r2SCAN gives Ga_Nb in NbSi2 (space group P6222) (remark: not checked against measurements) a heat of solution of gallium (references: bulk Ga and bulk Nb) of 4.48 eV.
optB86b-vdW on r²SCAN geometries gives Sc_Si in NiSi2 (space group Fm-3m) (remark: not checked against measurements) a heat of solution of scandium (references: bulk Sc and bulk Si) of -0.74 eV.
RPBE on r²SCAN geometries predicts that Ir-site vanadium in IrO2 (space group P42/mnm) (rich limits set by the pure elements or spontaneous vacancies, ignoring other compounds) (remark: not checked against measurements) has a defect formation energy of dissolved V, Ir-rich chemical potentials, bulk V reference of -4.61 eV and a defect formation energy of dissolved V, O-rich chemical potentials, bulk V reference of -6.44 eV.
r²SCAN on r²SCAN+rVV10 geometries predicts that one He atom in non-crystalline Y2O3 (at one cell's lowest site, centred 2.46 Å from the nearest atom of the undisturbed glass, closest contact He to O 2.59 Å) (remark: not checked against measurements; a learned potential made the glass) has a solution energy (relative to the free gas, negative if bound) of 0.20 eV.
optB86b-vdW on r²SCAN geometries gives Ag_Rh in RhSi (space group Pnma) (rich limits set by the pure elements or spontaneous vacancies, ignoring other compounds) (remark: not checked against measurements) a defect formation energy of dissolved Ag, Rh-rich chemical potentials, bulk Ag reference of 2.13 eV and a defect formation energy of dissolved Ag, Si-rich chemical potentials, bulk Ag reference of 0.56 eV.
RPBE on r²SCAN geometries predicts that Hf_Mo in MoN (space group Pnma) (remark: not checked against measurements; the perfect host can distort, which makes this less sure) has a heat of solution of hafnium (references: bulk Hf and bulk Mo) of -1.88 eV.
r²SCAN+rVV10 on r²SCAN geometries gives one excess Ti atom in organosilicate low-k dielectric (SiCOH) with 1/4 of bridges as CH2 (charge +1, Fermi level at mid-gap, mean over cells' lowest sites) (remark: not checked against measurements; the glass is a bond-switching model) an incorporation energy with respect to bulk Ti of 1.39 eV and a solution energy relative to an isolated Ti atom of -3.49 eV.
PBEsol on r²SCAN geometries gives Fe_Si in WSi2 (space group I4/mmm) (rich limits set by the pure elements or spontaneous vacancies, ignoring other compounds) (remark: not checked against measurements; may not be converged with the cell's size) a defect formation energy of dissolved Fe, W-rich chemical potentials, bulk Fe reference of 1.30 eV and a defect formation energy of dissolved Fe, Si-rich chemical potentials, bulk Fe reference of 1.97 eV.
r2SCAN predicts that Ca_Ni in Ni2Si (space group Pnma) (the lowest of the inequivalent sites) (remark: not checked against measurements) has a heat of solution of calcium (references: bulk Ca and bulk Ni) of 2.79 eV.
r2SCAN predicts that interstitial Sn in HfC (space group Fm-3m) (remark: not checked against measurements; it pushes an atom of C off its site) has an E_sol(Sn) vs. bulk Sn of 10.19 eV.
RPBE on rescaled r²SCAN geometries gives Br at a vacancy trap on the Ni sublattice of Ni3Si (space group Pm-3m) (Br next to 11 Ni and 1 Si, one Si atom moved from its own site to a site of Ni, including the vacancy's formation, Br taken from HBr with release of H2, removed Ni referred to the pure element) (remark: not checked against measurements) an E_sol (no ZPE) of 5.19 eV and a dissolution energy with r2SCAN zero-point correction of 5.19 eV.
RPBE on r²SCAN geometries predicts that Be_Ti in TiAl3 (space group I4/mmm) (rich limits set by the pure elements or spontaneous vacancies, ignoring other compounds) (remark: not checked against measurements) has a defect formation energy of dissolved Be, Ti-rich chemical potentials, bulk Be reference of 2.88 eV and a defect formation energy of dissolved Be, Al-rich chemical potentials, bulk Be reference of 1.33 eV.